- cubic gallium(III) arsenide, substitutional Pt impurity at the Ga site (PtGa), charge 0, spin 3/2, about Td symmetry, nucleus: Ga with 4 As at 2.45 to 2.46 Å, 6.92 Å from the atom with the most spin, mean of 12 alike: r2SCAN on HSE06 geometries (remark: the ground state is unsure; the isotropic part lacks core polarization; in a test radical the isotropic part was over 25% off the all-electron value) ⁶⁹Ga isotropic hyperfine coupling 1.58 MHz, ⁶⁹Ga anisotropic hyperfine parameter b (A∥ = a + 2b) 0.21 MHz
- wurtzite GaN (P63mc), Tc on Ga's site, charge +1, spin 1/2, about Cs symmetry, nucleus: Ga with 4 N at 1.94 to 1.98 Å, 3.26 Å from the atom with the most spin: r2SCAN on HSE06 geometries (remark: the isotropic part lacks core polarization; in a test radical the isotropic part was over 25% off the all-electron value) ⁶⁹Ga isotropic hyperfine coupling 57.1 MHz, ⁶⁹Ga anisotropic hyperfine parameter b (A∥ = a + 2b) 4.60 MHz
- beta-gallia, substitutional Mo impurity at the Ga site (MoGa), charge +1, spin 1, on the Ga site with 6 O at a mean 2.00 Å, about C1 symmetry, nucleus: Ga with 6 O at 1.92 to 2.13 Å, 3.16 Å from the atom with the most spin: r2SCAN on HSE06 geometries (remark: the isotropic part lacks core polarization; in a test radical the isotropic part was over 25% off the all-electron value) ⁶⁹Ga isotropic hyperfine coupling 61.1 MHz, ⁶⁹Ga anisotropic hyperfine parameter b (A∥ = a + 2b) 1.24 MHz